{"formula": "Ba9HfSn8O27", "sg": "R-3", "xc": "r2SCAN, averaged at 300 K", "avg. mh* [m₀]": 2.08}
{"formula": "Ta2CrB6", "sg": "P6/mmm", "xc": "DFT (PBEsol)", "total magnetic moment per atom [μ_B/atom]": 0.17}
{"formula": "Na2CdBi", "sg": "Fm-3m", "xc": "DFT (r2SCAN)", "V/N [Å³/atom]": 26.3}
{"formula": "YbAg8", "sg": "I4_1/amd", "xc": "DFT (r2SCAN)", "formation enthalpy [eV/atom]": -0.05}
{"formula": "Sr2CaMgSn2", "sg": "P-4m2", "xc": "hybrid DFT (HSE06)", "calculated direct band gap [eV]": 0.79}
{"formula": "SrNi4Sn2", "sg": "I4/mcm", "xc": "DFT (r2SCAN)", "formation enthalpy [eV/atom]": -0.29}
{"formula": "HfRe2O9", "sg": "P-4m2", "xc": "hybrid DFT (HSE06)", "calculated direct band gap [eV]": 3.87}
{"formula": "Ta6NbAl", "sg": "R-3m", "xc": "DFT (r2SCAN)", "V/N [Å³/atom]": 17.7}
{"formula": "LuCdCCl", "sg": "P-3m1", "case": "gap: own, wavelength: 589, thickness: 500", "xc": "r2SCAN+rVV10", "double refraction for 589 nm light": 0.638}
{"formula": "Sr4PdO5", "sg": "C2/c", "case": "temperature: 300", "xc": "Boltzmann equation in PET-MAD, on a structure that the potential relaxed and DFT didn't", "ratio of coherences' conductivity κC to total lattice thermal conductivity at 300 K (Boltzmann equation, machine-learned force field) [%]": 12, "τ_4ph⁻¹/τ_tot⁻¹ for heat-carrying phonons at T = 300 K (machine-learned potential, Boltzmann equation) [%]": 6, "MFP below which phonons contribute 50% of κ_lat at 300 K (ML potential, BTE) [nm]": 18.8}
{"formula": "ZrCuSnSb", "sg": "P4/nmm", "xc": "DFT (PBE)", "total magnetic moment per atom [μ_B/atom]": 0.00}
{"formula": "Sm3InC", "sg": "Pm-3m", "xc": "DFT (PBEsol)", "V/N [Å³/atom]": 24.7}
{"formula": "RbKCeTeO6", "sg": "R3", "xc": "r2SCAN with spin-orbit coupling", "valence-band-edge spin splitting calculated with r²SCAN [meV]": 8, "r2SCAN Rashba coefficient αR at the valence band maximum [eV Å]": 0.12, "uniaxial share of the spin texture around the valence band maximum, calculated with r2SCAN [%]": 50, "r2SCAN spin splitting at the conduction band minimum [meV]": 21, "valence-band-edge valley splitting calculated with r²SCAN [meV]": 0.000}
{"formula": "Ac4BiSb3O4", "sg": "Cm", "xc": "r2SCAN+rVV10", "formation enthalpy [eV/atom]": -2.45}
{"formula": "LiGe2P2", "sg": "R-3m", "xc": "r2SCAN+rVV10", "total magnetic moment per atom [μ_B/atom]": 0.00}
{"formula": "KNaO", "sg": "P4/nmm", "xc": "r2SCAN+rVV10", "formation enthalpy [eV/atom]": -1.30}
{"formula": "matlockite (lead chloride fluoride)", "sg": "P4/nmm", "xc": "DFT (PBEsol)", "formation enthalpy [eV/atom]": -1.81, "measured": "formation enthalpy -534.7 kJ/mol (298 K)"}
{"formula": "Rb2NaP", "sg": "Cmcm", "case": "element: Na", "xc": "PBEsol, harmonic", "lowest optical phonon frequency at Γ (PBEsol, negative if imaginary) [cm-1]": 48, "ω_max(Γ) (PBEsol, no NAC) [cm-1]": 281, "minimum phonon wavenumber over wave vectors that double the unit cell (DFT-PBEsol, negative when imaginary) [cm-1]": 25, "largest imaginary phonon frequency from PBEsol (shown as negative, 0 if none) [cm-1]": 0, "upper edge of the PBEsol phonon spectrum [cm-1]": 288, "mean vibrational frequency calculated with the PBEsol functional [cm-1]": 101}
{"formula": "rock-salt caesium hydride", "sg": "Fm-3m", "xc": "DFT (r2SCAN)", "orientation-averaged dn/dp [10⁻³ per GPa]": 46.19, "highest photoelastic stress coefficient [per TPa]": 19.92, "max. AOFM for longitudinal acoustic waves [10⁻¹⁵ s³/kg]": 32.26, "max. Brillouin FOM (n⁷p²/ρv) [10⁻⁹ m² s/kg]": 279.7}
{"formula": "TlPbOF", "sg": "Pmn2_1", "xc": "r2SCAN+rVV10", "V/N [Å³/atom]": 21.2}
{"formula": "CsRb3NaH5", "sg": "P4/nmm", "xc": "r2SCAN+rVV10", "total magnetic moment per atom [μ_B/atom]": 0.00}
{"formula": "Li10AgN3", "sg": "P-6m2", "xc": "r2SCAN+rVV10", "V/N [Å³/atom]": 12.7}
{"formula": "Ag2IrI6", "sg": "R-3", "xc": "r2SCAN+rVV10", "remark": "the magnetic order is undecided", "maximum local magnetic moment [Bohr magnetons]": 0.04, "spontaneous magnetization [T]": 0.01, "abs(P(EF)) [%]": 9, "E(lowest non-FM order) − E(FM) [meV per magnetic atom]": 0.0}
{"formula": "TiRuRhIn", "sg": "P4_2/mmc", "xc": "DFT (r2SCAN)", "calculated bandgap energy [eV]": 0.00}